[r2SCAN+rVV10] GaCoSe₃ (space group R-3m): magnetic moment per atom = 0.0 μB/atom
[r2SCAN] RaBaSiO4 (space group Pnma): shear modulus of elasticity = 39 GPa, Young modulus = 100 GPa